{"compound": "(114) CuCoO₂ surface", "space_group": "P4₂/mmc", "method": "r²SCAN+U", "γ_surf [J/m^2]": 1.1}
{"compound": "Zn2PtO4", "space_group": "Cm", "method": "BEEF-vdW", "total magnetic moment per atom [Bohr magnetons per atom]": 0.0}
{"compound": "(001) ordered Cu₃Se₁.₅S₀.₅ surface", "space_group": "Cmm2", "system": "slab: large", "method": "r2SCAN", "E_ad of H using r²SCAN [eV]": 0.25, "E_ads of CO (r2SCAN) [eV]": -0.97, "atomic hydrogen adsorption energy minus CO adsorption energy from the r²SCAN meta-GGA [eV]": 1.22}
{"compound": "NaLi₂TaSi₄O₁₂", "space_group": "P2₁", "method": "r2SCAN", "ρ_calc [g/cm3]": 3.84, "energy above the lowest-energy combination of other phases [meV per atom]": 29, "cohesive energy per atom [eV atom⁻¹]": 6.13}
{"compound": "InBrCl₂", "space_group": "P4₂/mnm", "method": "r²SCAN+rVV10", "mean atomic volume [Å³ per atom]": 26}
{"compound": "ZrBiPo₂", "space_group": "I4/mcm", "system": "spin-restricted", "method": "r²SCAN+D4", "calculated VBM–CBM gap [eV]": 0.0}
{"compound": "(131) YRh₃O₆ surface", "space_group": "C2/m", "method": "r2SCAN", "γ_surf [J/m^2]": 1.4}
{"compound": "(101̄3) hexagonal perovskite Ba₅Ta₄O₁₅ surface", "method": "r2SCAN", "γ_surf [J/m^2]": 0.9}